DFT results

Calculations on rhombohedral LiVF3 in #148 with r2SCAN+rVV10 yield a largest atomic magnetic moment of 2.18 Bohr magnetons, a net magnetization of 0.00 T and a min(E_non-FM) − E_FM of -137 meV per magnetic atom.

Calculations on monoclinic GdLu3S6 in #11 with DFT-PBE yield a largest atomic magnetic moment of 6.90 Bohr magnetons, a net magnetization of 0.00 T and a min(E_non-FM) − E_FM of -1 meV per magnetic atom.